DFT results

Calculations on orthorhombic zinc beryllium oxide (Zn₂BeO₃) (Cmc2₁) with r2SCAN meta-GGA yield a V/N of 9.8 Å3/atom.

Calculations on AgMnF6 (P-1) with r2SCAN+U yield a maximum on-site magnetic moment of 2.46 μB, a magnetization of 0.23 T and a ferromagnetic stabilization energy relative to the lowest competing magnetic order of -18 meV per magnetic atom.

Calculations on a (112)-oriented surface of tetragonal Mg₁₈LuLiSe₁₆S₄ (P4/mmm) with r2SCAN+rVV10 yield a γ_surf of 1.17 J/m².

Calculations on KLiBa2Ir2O9 (P63/mmc) with r2SCAN meta-GGA yield an enthalpy of formation of -1.71 eV/atom.

Calculations on monoclinic calcium chromium rhenium oxide (Ca₂CrRe₂O₁₂) (C2/c) with r2SCAN meta-GGA yield a r2SCAN electronic dielectric constant of 3.35.

With r2SCAN meta-GGA, we obtain for a (012)-oriented surface of triclinic K₂GeH₂ (P1̄) a vacuum work function of 1.86 eV.

With r2SCAN+rVV10, we obtain for hexagonal silicon monophosphide (P6₃/mmc) a shear modulus of 30 GPa and a tensile modulus of 73 GPa.

With r2SCAN meta-GGA, we obtain for trigonal calcium zinc oxide (CaZn₇O₈) (P3m1) a V/N of 12.4 Å3/atom.